Calculated properties

Q: What does RPA@PBEsol//r2SCAN+rVV10 give for the reaction HCl(g) → HCl(surface, split or whole) on surface formed by adsorbing HCl on bare Cu$_{2}$O(111) at an areal density of 2.4 nm⁻² (cell area 1.24 nm²) (remark: not checked against measurements; a rebuilt layer, which a real surface needn't reach)?
A: The average ΔE of reaction over the coverage range from zero to the present coverage is -2.04 eV.

Q: What does RPBE-D3//r2SCAN+rVV10 give for CO on AlN(0001) where there are three F to every four outermost Al atoms (intact molecule, surface coverage 1.00 nm^-2) (remark: not checked against measurements; the slab has an unscreened polarization field; a bond of the surface opens)?
A: The adsorption energy, defined as E(adsorbate/surface) − E(surface) − E(free adsorbate) is -0.98 eV.

Q: What does HSE06-D3(BJ)//r2SCAN+rVV10 give for the reaction O-H* + ZrCp(NMe2)3 → O-Zr(C5H5)(NMe2)2* + HNMe2 (first ligand exchange) on hydroxylated wurtzite ZnO(0001), with 5.6 bridging OH per nm² (1.08 nm² cell) (remark: r2SCAN+rVV10 missed its lab check on barriers; other bonds change too; the path ends above the lowest product, and the step's own rise may be far lower; the polar slab has an unscreened field)?
A: The overall activation energy, largest rise from any state to a later one, with desorption included is 0.36 eV.

Task: estimate the PBEsol on HSE06 geometries result for a C–W defect pair ($\mathrm{C_{O}}$–$\mathrm{W_{Hf}}$) in ordered Hf$_{0.5}$Zr$_{0.5}$O$_{2}$ (Pc, #7) (polar orthorhombic phase, Hf and Zr in alternate (001) planes, charge -1, spin 1/2, on the O site with 1 Hf and 2 Zr at a mean 2.11 Å, about C1 symmetry, nucleus: Zr with 6 O at 2.05 to 2.25 Å and 1 C at 2.22 Å, 3.17 Å from the atom with the most spin) (remark: hardly checked against measurements for such a metal; the isotropic part lacks core polarization).
Answer: ⁹¹Zr anisotropic hyperfine coupling constant b (A∥ = a + 2b) 1.20 MHz

Task: estimate the r2SCAN+rVV10 result for a (100) slab of the tetragonal P42/nmc polymorph of ZrO$_{2}$ between short-circuited Ir(110) capacitor plates (single-domain abrupt model, 8 cation planes, clamped to the polar phase's lattice, pseudocubic indices, fourfold axis in-plane along the polar phase's long axis, fcc Ir strained to the film) (remark: the same calculation in HSE06 missed its lab check).
Answer: electron barrier height averaged over both interfaces 1.89 eV and E$_{F}$ − E$_{VBM}$ (mean of both interfaces) 2.74 eV

Q: What does HSE06 on r2SCAN geometries give for β-Ga$_{2}$O$_{3}$ (space group C2/m) doped with 3.2×10²¹ cm⁻³ Mn (8.33% substitution on the Ga sublattice) (neutral dopant in a periodic supercell, site coordinated by 6 O, undoped r2SCAN lattice parameters, C$_{s}$ site symmetry, without SOC) (remark: not checked against measurements; another form is close in energy, and other methods may prefer it)?
A: The energy shift of the top of the valence band on doping, with the cores of the host atoms lined up is 0.000 eV, the unfolded weight at the valence band edge E$_{v}$ is 91 %, the atom-projected weight of Mn at the valence band edge E$_{V}$ is 0.8 %, the spin splitting at the top of the valence band (E$_{minority}$ − E$_{majority}$) is 0.048 eV, the conduction-band shift ΔE$_{c}$ relative to the undoped crystal, aligned at the host cores is 0.211 eV and the fraction of spectral weight preserved at the conduction band edge is 94 %.

Task: estimate the RPBE//rev-vdW-DF2 result for HI* decomposition into H* + I* on aluminum/rhodium-terminated RhAl(110) with 7.9 phosphorus atoms per nm² already adsorbed (A = 1.01 nm²) (remark: the surface itself rearranges; the layer rearranges into a lower form than its reference; the layer has a lower arrangement that the search missed; the search may have missed a lower arrangement of the layer; the products may have a lower form, or attract; no saddle, as the path falls straight to the products; a reactant or product has no intact minimum).
Answer: highest energy on the proposed pathway, referenced to products adsorbed on separate slabs 0.38 eV

Q: What does r2SCAN with HSE06 band edges give for In-site Si ($\mathrm{Si_{In}}$) in ordered In$_{0.25}$Al$_{0.75}$P (P$\bar{4}$3m, #215) (ordered phase of the alloy) (remark: this method missed its lab check)?
A: The upper limit of the stable charge-state range is 1 e and the lowest stable defect charge state is 0.00 e.

Q: What does HSE give for Ga-site Cr ($\mathrm{Cr_{Ga}}$) in ordered Ga$_{0.75}$Al$_{0.25}$P (P$\bar{4}$3m, #215) (ordered phase of the alloy) (remark: less sure for a partly filled d or f shell; a charge may not be stable; this method missed its lab check)?
A: The ε(-1/-2) − E$_{v}$ is 2.05 eV and the E$_{c}$ − ε(-1/-2) is 0.24 eV.

Q: What does PBEsol ΔSCF on r2SCAN+rVV10 geometries give for a surface O atom (bonded to 3 In; accepting an H bond from N; 0.4 Å below the adsorbate-free surface's top heavy atom) beside reacted Hf(NEtMe)4 (turned into C12H33HfN4 (with H from the slab, on O)) on hydroxylated cubic bixbyite In$_{2}$O$_{3}$(111) (3.4 bridging OH/nm²) (surface concentration Γ = 0.56 nm⁻²) (remark: its lab check passed, but had no case like this; other products may be lower)?
A: The O 1s BE (vs. E$_{vac}$ of the adsorbate-free surface, one-point calibration to experiment) is 533.69 eV and the O 1s BE shift from the substrate signal is -0.37 eV.

Q: What does PW6B95-D3(BJ)//ωB97X-D3(BJ) give for the gas-phase silylation Rh(hfac)(CO)2 + SiHCl3 → Rh(SiCl3)(CO)2 + Hhfac (Hhfac: hexafluoroacetylacetone (enol), hfac: hexafluoroacetylacetonate) (remark: not checked against measurements; an atom bridges the metal and another atom in the product)?
A: The 298 K reaction enthalpy is 87.6 kJ/mol.

Q: What does r²SCAN give for P-site Si ($\mathrm{Si_{P}}$) in InP (charge -1, Td symmetry, atom: the defect's Si, with 4 In as neighbours)?
A: The largest wavenumber from the one-atom partial Hessian (rest of the lattice frozen) is 336 cm⁻¹, the single-atom vibrational frequency along the axis of intermediate stiffness with all other atoms frozen is 335 cm⁻¹ and the Einstein wavenumber along the softest principal axis (all other atoms fixed) is 335 cm⁻¹.

Task: estimate the DFT-LDA result for non-polar orthorhombic (Pbcn) HfO2 with Y on 3.12% of the cation sites and H on 1.56% of the anion sites (stress-free, one quasi-random Hf31YO63H cell) (remark: not checked against measurements).
Answer: energy relative to the polar orthorhombic Pca2_1 phase 131.0 meV per formula unit

Q: What does LAK on r2SCAN geometries give for an In atom (bonded to 5 O; 3.55 Å from the defect) at an O vacancy with one H 3.9 Å away (charge -1; as H on metal; the missing O was bonded to 1 In, 2 Ga and 1 Zn; the metals nearest to the vacant site are Ga at 1.8 Å, In at 2.0 Å, In at 2.2 Å, Zn at 2.5 Å and In at 3.2 Å) in amorphous In-Ga-Zn oxide (In:Ga:Zn = 1:2:1) (remark: such values missed their lab check, which had only other elements; a learned potential made the glass; the structure isn't a minimum in HSE06; metals trap two of the electrons, and in HSE06 such forms are almost never as stable as charge +1)?
A: The C_Q(¹¹⁵In) is 310 MHz.

Task: estimate the optB86b-vdW on r2SCAN geometries result for Sb in an interstitial position ($\mathrm{Sb_{i}}$) in TiSi (Pnma, #62) (remark: not checked against measurements; it pushes an atom of Si off its site).
Answer: heat of solution of Sb from bulk antimony 5.62 eV

Q: What does r2SCAN+rVV10 on rescaled PBEsol geometries give for an atomic N adsorbate on the (111)-oriented surface of Rh (Fm$\bar{3}$m, #225) (N adsorbed in a threefold fcc hollow at the close-packed B step (triangular microfacet), coordinated to 2 edge and 1 terrace Rh, one adsorbate every 8.0 Å along the step, unreconstructed stepped (332) with 12.3 Å wide terraces) (remark: not checked against measurements; run without spin, though the metal is nearly magnetic)?
A: The E − E(most stable terrace site) is 0.09 eV.

Task: estimate the r²SCAN result for an O atom (bonded to 1 Ga and 3 Zn; 2.98 Å from the defect) at an O vacancy (charge 0; the missing O was bonded to 4 Zn; nearest metals Zn at 1.6 Å, Zn at 1.7 Å, Zn at 1.9 Å, Zn at 2.4 Å and Zn at 3.1 Å) in a-GaZnO (Ga:Zn = 1:5) (remark: not checked against measurements; a learned potential made the glass; with the core hole its sign may differ).
Answer: initial-state O 1s core-level binding energy shift relative to the O average in the defect-free film -0.35 eV and defect-induced initial-state shift in the O 1s binding energy of the same atom 0.03 eV

Q: What does RPBE//r2SCAN+rVV10 give for the removal of one surface atom as GeBr4(g) on H-terminated Ge(110) (one H per top Ge atom) with 6.6 H per nm² replaced by Br (cell area 1.36 nm²) (remark: not checked against measurements; an upper bound)?
A: The lowest removal energy found among the sites, with any ligands supplied by the surface is 0.44 eV.

Task: estimate the PBEsol ΔSCF on r2SCAN+rVV10 geometries result for a surface Si atom (bonded to 3 N; 0.1 Å below the adsorbate-free surface's top heavy atom; one of 2 alike) beside reacted SiH4 (split into SiH3 (on N) and H (on Si)) on adsorbate-free β-Si$_{3}$N$_{4}$(10$\bar{1}$0) (surface concentration Γ = 0.76 nm⁻²) (remark: its lab check passed, but had no case like this; other products may be lower).
Answer: Si 2p3/2 BE (vs. E$_{vac}$ of the adsorbate-free surface, one-point calibration to experiment) 108.27 eV and Si 2p3/2 BE shift from the substrate signal 1.00 eV

Task: estimate the rev-vdW-DF2 result for a single Zr dopant replacing a host atom 0.7 Å under the Ru(10$\bar{1}$0) surface.
Answer: z(Zr) − z(top atoms of clean surface) -0.44 Å, deviation of the zirconium atom from the regular lattice position 0.25 Å, shortest Zr–Ru distance 2.71 Å, net Bader charge of Zr 1.37 e and greatest distance moved by a host atom 0.15 Å

Task: estimate the r2SCAN on r2SCAN+rVV10 geometries result for a surface O atom (bonded to H and Sn, and to Ga of the adsorbate; 0.1 Å above the adsorbate-free surface's top heavy atom; one of 2 alike) beside the adsorbed product of the step O-H* + O-GaEt2* → (O)2GaEt* + C2H6 (earlier: GaEt3 binds at O-H and loses Et as C2H6) on hydroxylated SnO$_{2}$(110) surface of rutile carrying 4.7 terminal plus 4.7 bridging OH per nm² (surface concentration Γ = 0.78 nm⁻²) (remark: the product may have lower forms).
Answer: initial-state Bader charge of O (no core hole) -1.26 e, Bader atomic charge q(O) in the core-hole final state, hole charge counted -0.98 e and max–min spread in initial-state O 1s chemical shifts among like atoms 0.15 eV

Task: estimate the RPBE//r2SCAN+rVV10 result for the etch step *Al + *OH + HI(g) → *Al-I + H2O(g) (HI turning OH into H2O) on Al$_{2}$O$_{3}$(0001) (α phase) with a hydroxylated surface of 5.1 terminal and 5.1 bridging OH per square nanometre (in-plane cell area of 1.37 nm²) (remark: not checked against measurements; a higher saddle may lie on the way; the saddle covers only a later part of the step; the saddle covers only part of the step; the saddle may be that of another motion).
Answer: activation energy of the reverse reaction starting from the adsorbed products 0.15 eV

Task: estimate the r²SCAN result for an additional H atom in a-Ru$_{70}$Ta$_{30}$ (averaged over cells, 50% occupancy of the most stable site in equilibrium with ideal H$_{2}$ gas) (remark: this method missed its lab check on diffusion barriers; a learned potential made the glass).
Answer: decimal logarithm of the gas-phase pressure in bar at 25 °C -0.9, decimal logarithm of the gas-phase pressure in bar at 100 °C 0.6 and decimal logarithm of the gas-phase pressure in bar at 400 °C 3.2

Task: estimate the HSE06 on r2SCAN geometries result for an O atom (bonded to 1 In, 1 Ga and 2 Zn; 2.10 Å from the defect) at an O vacancy with one H 4.3 Å away (charge +1; as H on metal; the missing O was bonded to 3 Ga and 1 Zn; the metals nearest to the vacant site are Ga at 2.1 Å, Zn at 2.2 Å, Ga at 2.4 Å, Ga at 2.5 Å and Ga at 3.1 Å) in amorphous InGaZnO4 of low density (5.53 g/cm³) (remark: such values missed their lab check; a learned potential made the glass; the structure isn't a minimum in HSE06).
Answer: ¹⁷O quadrupolar coupling constant C_Q -2.08 MHz